compound & space group & case & method & remark & result & experiment \\
\hline
magnesium aluminate & Imma & - & r²SCAN & - & density ρ 3.64 g/cm³; E$_{hull}$ (compound itself excluded from the hull) 39 meV atom⁻¹; cohesion energy 6.11 eV/atom & MgAl2O4 (Fd-3m): cohesive energy 6.101 eV per atom; MgAl2O4 (spinel, Fd-3m): density 3.58 g/cm³ (transparent ceramic) \\
Nb$_{3}$Mo$_{4}$ (21-37) surface & R-3m & - & r²SCAN & - & surface energy per unit area 3.02 J/m^2 & - \\
AgNb$_{3}$Ru$_{3}$Te$_{8}$ & R3 & - & PBEsol & - & ΔH$_{f}$ -0.25 eV/atom & - \\
V$_{2}$Mo$_{2}$O$_{11}$ & P1 & - & r²SCANh & - & static relative permittivity 32.6 & - \\
Cu$_{2}$Pd$_{3}$O$_{8}$ & P-1 & - & r²SCAN+U & - & calculated minimum vertical gap between the valence and conduction bands 1.56 eV & - \\
HgBi$_{2}$ (01-12) surface & P-3m1 & - & r²SCAN+rVV10 & perhaps lowered by a distortion & surface energy per unit area 0.44 J/m^2 & - \\
Cu$_{3}$Sn$_{2}$Ge$_{3}$P$_{6}$ & I-43m & temperature: 600, bands: hse06, carriers: electrons, doping: 19 & AMSET without the carriers' screening of phonons (r²SCAN's bands fitted to HSE06's, with spin-orbit coupling) & - & n-type carrier mobility at 600 K computed with AMSET 297 cm2/V·s; electron mobility μ$_{e}$ at 600 K along the second-highest-mobility axis (AMSET) 297 cm2/V·s; relative contribution of polar optical phonons to electron scattering in the pure crystal at 600 K 93 %; 1/τ$_{POP}$ (electrons, pure crystal, 600 K) 13.1 per ps; electron drift mobility μ computed using AMSET at a carrier density of 10¹⁹ cm⁻³ and 600 K 203 cm2/V·s; n-type electrical conductivity from AMSET at a carrier density of 10¹⁹ cm⁻³ and T = 600 K 327 S/cm & - \\
Au$_{5}$ZnSi & P4/mmm & - & G₀W₀@r²SCAN & - & inelastic lifetime τ of 2 eV electrons in the G0W0 approximation 16.9 fs; G0W0 electron inelastic mean free path at 2 eV 18.7 nm; G0W0 electron inelastic mean free path at 5 eV 3.0 nm; τ$_{h}$ at 2 eV (G₀W₀) 14.7 fs; hole IMFP at 2 eV (G0W0) 12.8 nm & - \\
ZnIn$_{2}$SnN$_{4}$ & Pmn2$_{1}$ & - & HSE06 & - & calculated minimum vertical gap between the valence and conduction bands 1.02 eV & - \\
CaSc$_{3}$O$_{5}$ (130) surface & Cmcm & - & r²SCAN & - & surface energy per unit area 1.07 J/m^2 & - \\
KScSi & P4/nmm & - & r²SCAN & - & calculated band gap E$_{g}$ 0.88 eV & - \\
HfZrO & P2$_{1}$/c & - & r²SCAN & - & ΔH$_{f}$ -1.94 eV/atom & - \\
Sr$_{2}$HgSn & Fm-3m & - & r²SCAN & - & compression modulus 33 GPa & - \\
Mg4VO5 & I4/mmm & temperature: 300 & Boltzmann equation in r²SCAN+U & - & mean phonon Γ/ω at room temperature (r2SCAN+U BTE) 0.75 %; off-diagonal share of the phonon thermal conductivity at room temperature in an r2SCAN+U BTE calculation 1.73 % & - \\
YWN3 & Pnma & temperature: 300 & HSE06 & - & HSE06 BTE lattice thermal conductivity κ$_{L}$ in the best-conducting direction at room temperature 10.83 W/(m·K); directionally averaged lattice thermal conductivity κ$_{L}$ of the isotopically pure crystal at room temperature from the HSE06 phonon BTE 6.87 W/(m·K); proportion of heat-carrying phonon scattering due to 4-phonon interactions at room temperature (Peierls-Boltzmann equation, HSE06 hybrid functional) 7.7 %; mean free path above which phonons carry half of the heat at room temperature (Boltzmann transport, HSE06) 41.5 nm; lattice contribution to the a-axis thermal conductivity at room temperature (HSE06 + BTE) 5.43 W/(m·K); phononic thermal conductivity κ$_{ph}$ parallel to the crystallographic b axis at room temperature from the BTE at the HSE06 level 10.83 W/(m·K) & - \\
Al$_{8}$Ti$_{3}$N$_{12}$ & P31m & - & PBEsol & - & V/N 10.7 Å3/atom & - \\